Simulation summary

With HSE06, on the structure from r²SCAN, we obtain for Cr₈O₂₁ (#2) an electronic permittivity of 4.02.
Calculations on CdBeSe₂ (#33) with full matrix elements in PBEsol, on HSE06's bands yield an electron mobility from full matrix elements of 410 cm²/(V s).